First-principles data

* dried a-SiO₂ substrate with strained Si exposed at the surface and free OH at 1.4 groups/nm², reaction SiMe3(NMe2) → SiMe3* + NMe2* (opening one of the surface's Si-O bonds; SiMe3(NMe2) = (dimethylamino)trimethylsilane), 1.45 nm² cell, gas at 10 Pa: transition-state theory on optB88-vdW//r2SCAN+rVV10 (remark: r2SCAN+rVV10 missed its lab check on sticking probabilities; a lower path may exist; an unconfirmed saddle; one patch of a glass that a learned potential made; the slab has a lower form; with estimated vibrations) Arrhenius activation energy of the reaction from the adsorbed state at 250 °C 0.94 eV, base-10 logarithm of the unimolecular rate constant from the adsorbed state in s⁻¹ at 250 °C 5.7, log10(k_−1/s⁻¹) for the reverse step at 250 °C -11.9, log10 of the fraction of impinging molecules that react at 250 °C 0.0